First-principles data

Crystal; Space group; System; Method; Electron drift mobility in the photodiode [cm²/(V s)]; μp in the photodiode [cm²/(V s)]
rhombohedral SnS2 (tin disulfide); #166; -; AMSET (on r2SCAN's bands); 54.5; 9.3
rhombohedral DySiO; #166; -; AMSET (on r2SCAN's bands); 43.2; 49.8
tetragonal CaB2C2; #140; -; AMSET (on HSE06's bands); 251.3; 258.9
stannite Cu2ZnSiTe4; I-42m; -; AMSET (on r2SCAN's bands); 597.1; 290.7
monoclinic Ba2SrMoO6; #14; -; AMSET (on r2SCAN's bands); 14.2; 1.3
triclinic Zn3CrO6; #2; -; AMSET (on r2SCAN's bands); 2.4; 2.8
2H delafossite silver aluminate; -; -; AMSET (on r2SCAN's bands); 75.9; 6.2
ilmenite-type magnesium metastannate; #148; wavelength: 213, thickness: 1200, diameter: 40, bias: 3, gap: G0W0, bands: semilocal; AMSET (on r2SCAN's bands); 226.8; 8.8
Ir2S3; Pbcn; wavelength: 940, thickness: 600, diameter: 5, bias: 1.2, gap: G0W0, bands: hse06; AMSET (on HSE06's bands); 201.9; 339.7
wurtsalt ZnZrN2; -; -; AMSET (on r2SCAN's bands); 30.4; 120.3
monoclinic BiScO4; #13; -; AMSET (on r2SCAN's bands); 119.7; 6.9
orthorhombic Sr2ThO4; #55; -; AMSET (on r2SCAN's bands); 30.9; 4.4
tetragonal ordered Mg0.5Zn0.5S; #115; -; AMSET (on r2SCAN's bands); 195.6; 15.8
monoclinic ordered Mg0.4Cd0.6Te0.2S0.8; #8; wavelength: 670, thickness: 2500, diameter: 30, bias: 5, gap: HSE06, bands: semilocal; AMSET (on r2SCAN's bands); 175.7; 19.9
rhombohedral NaInSe2; #166; -; AMSET (on HSE06's bands); 53.1; 13.1
CaGa2I6; R3; -; AMSET (on r2SCAN's bands); 7.6; 1.9
monoclinic ordered Ba0.5Sr0.5O2; #12; -; AMSET (on r2SCAN's bands); 6.6; 1.2
monoclinic Al2Si2O7; #15; -; AMSET (on r2SCAN's bands); 163.9; 5.7
1T-ZrSe2; P-3m1; -; AMSET (on r2SCAN's bands); 34.8; 40.4
orthorhombic Li2AgPS4; #31; -; AMSET (on r2SCAN's bands); 14.3; 3.8